Compound & Space group & System & Method & Result \\
\hline
AgAsS & Pnma, no. 62 & start: HSE06 & G0W0 from HSE06 with spin-orbit coupling & G0W0 class margin 0.91 eV; E$_{inv}$ (G0W0, negative for inverted bands) 0.91 eV \\
antimony arsenide (SbAs) & C2/m, no. 12 & start: HSE06 & G0W0 from HSE06 with spin-orbit coupling & G0W0 class margin 0.33 eV; E$_{inv}$ (G0W0, negative for inverted bands) -0.33 eV; lasting inversion energy from one-shot GW -0.33 eV \\
bismuth antimonide (BiSb) & Pmma, no. 51 & start: HSE06 & G0W0 from HSE06 with spin-orbit coupling & G0W0 class margin 0.14 eV; E$_{inv}$ (G0W0, negative for inverted bands) -2.14 eV; lasting inversion energy from one-shot GW -0.14 eV \\
InSnTe & R-3m & start: HSE06 & G0W0 from HSE06 with spin-orbit coupling & G0W0 class margin 0.19 eV; E$_{inv}$ (G0W0, negative for inverted bands) 0.19 eV; lasting inversion energy from one-shot GW 0.19 eV \\